DFT results

DFT-r2SCAN run on ZnCuFe (P4/nmm) finished: magnetic moment per atom = 0.00 Bohr magnetons per atom
r2SCAN+rVV10 run on silicon(II) sulfide (Pnma) finished: magnetic moment per atom = 0.00 Bohr magnetons per atom